Simulation summary

| formula | case | method | shorter of the two Mo-H distances involved in the reaction at the transition state [Å] | longer active Mo-H distance in the transition state [Å] | distance between the two reacting molybdenum atoms at the transition state [Å] |
|---|---|---|---|---|---|
| clean (110) facet of Mo | reaction MoCp2H2 → MoH(C5H5)2* + H* (MoCp2H2 = bis(cyclopentadienyl)dihydridomolybdenum) at a full inhibitor layer of bis(dimethylamino)dimethylsilane (bound by SiMe2(NMe2)2 → SiC6H17N2* + ½ H2; 2.0 per nm²), less one molecule per cell,, slab cell with a surface area of 1.54 nm² | r2SCAN+rVV10 | 1.81 | 2.56 | 2.76 |